Calculations on CsYZnTe3 in Cmcm with r2SCAN yield a density of 5.02 g/cm³, an energy above competing phases of -22 meV/atom and a cohesive energy of 3.50 eV/atom. Measurements on it find a density of 5.229 g/cm³ (orthorhombic, 153 K, X-ray density).
Calculations on Rh3Te2 in Cmcm with vdW-DF3-opt2 yield a density of 10.35 g/cm³, an energy above competing phases of 44 meV/atom and a states at Fermi level of 0.69 per eV per atom.
With r2SCAN, we obtain for Al5Pt in Cmmm, orthorhombic a density of 5.98 g/cm³, a cohesive energy of 4.27 eV/atom and a states at Fermi level of 0.388 per eV per atom.
Calculations on Ba2Hg in I4/mmm with vdW-DF3-opt2 yield a density of 6.09 g/cm³, an energy above competing phases of -8 meV/atom and a states at Fermi level of 1.07 per eV per atom.
Calculations on Rh12Dy2As7 in P-3, trigonal with r2SCAN yield a density of 10.50 g/cm³, an energy above competing phases of 9 meV/atom and a states at Fermi level of 0.67 per eV per atom.
Calculations on Ir5MgSc6 in Immm, orthorhombic with r2SCAN yield a density of 10.15 g/cm³, an energy above competing phases of 15 meV/atom, a cohesive energy of 6.08 eV/atom and a states at Fermi level of 0.35 per eV per atom.
Calculations on Fe3Sr2O3Se2 in Pbam, orthorhombic with r2SCAN yield a density of 5.75 g/cm³, an energy above competing phases of 100 meV/atom and a cohesive energy of 4.82 eV/atom.
With r2SCAN, we obtain for BaCl2O8 in Fddd, orthorhombic a density of 3.64 g/cm³, an energy above competing phases of 81 meV/atom and a cohesive energy of 3.23 eV/atom. Experiment gives BaCl2O8 (hexagonal) a density of 3.681 g/cm³ (298 K).
Calculations on BaSb2O7B2 in Cmcm, orthorhombic with r2SCAN yield a density of 4.09 g/cm³, an energy above competing phases of 44 meV/atom and a cohesive energy of 5.52 eV/atom.
With r2SCAN+rVV10, we obtain for Mg5BaAs4 in P-3m1, trigonal a density of 3.90 g/cm³, an energy above competing phases of 20 meV/atom and a cohesive energy of 3.30 eV/atom.
Calculations on rutile-type MnF2 with r2SCAN+U yield a density of 3.89 g/cm³ and an energy above competing phases of -209 meV/atom. Measurements on MnF2 (P42/mnm) find a density of 3980 kg/m³, or 3.98 g/cm³ (tetragonal, 298 K).
Calculations on Sn3Ba2S8 in C2/m, monoclinic with r2SCAN+rVV10 yield a density of 4.14 g/cm³, an energy above competing phases of 75 meV/atom and a cohesive energy of 4.14 eV/atom.